compound  space group  case  functional  result
La1 Np2 Te6 Tl3  C2/m, #12  Np-237 Mossbauer data  r²SCAN+rVV10  Np Mössbauer shift δ (w.r.t. NpAl₂) 23 mm/s
Fe1 Si1 V6  Pm3̄, #200  -  r²SCAN  V/N 12.6 Å3/atom